DFT results

the reaction Mo(Cp)* + O* → Mo* + cyclo[CH(O)CHCHCHCH]* on Mo(110) / r2SCAN+rVV10//rev-vdW-DF2 (remark: the same calculation in rev-vdW-DF2 missed its lab check; the saddle has no imaginary mode on a rigid slab; the saddle is only one stage's, and another may be higher; a lower path, on which other bonds change too, may exist; the barrier may be far too high, as the path may not begin at the reactant's lowest pose; DFT didn't follow the whole path) / activation energy relative to the separately adsorbed reactants: 2.37 eV
conversion of surface-bound RuF5 and AlH3 into surface-bound AlH3F and RuF4 on Ru(0001) / RPBE//rev-vdW-DF2 / activation energy relative to the separately adsorbed reactants: 0.32 eV
NH3* + Cl* → NH2* + HCl* step on the (111) surface of Ir / optB88-vdW//rev-vdW-DF2 (remark: the same calculation in rev-vdW-DF2 missed its lab check) / activation energy relative to the separately adsorbed reactants: 1.86 eV
H2O* + I* → HI* + OH* step on the (111) surface of Rh / optB88-vdW//rev-vdW-DF2 (remark: the same calculation in rev-vdW-DF2 missed its lab check) / activation energy relative to the separately adsorbed reactants: 1.94 eV
CH3CCH3* + O* → CH3CCH2* + OH* step on the (110) surface of W / optB88-vdW//rev-vdW-DF2 (remark: the same calculation in rev-vdW-DF2 missed its lab check) / activation energy relative to the separately adsorbed reactants: 1.23 eV
CH3CH(C)NCHC* + O* → CH3C(C)NCHC* + OH* step on the (111) surface of Ni / r2SCAN+rVV10//rev-vdW-DF2 (remark: the same calculation in rev-vdW-DF2 missed its lab check) / activation energy relative to the separately adsorbed reactants: 0.78 eV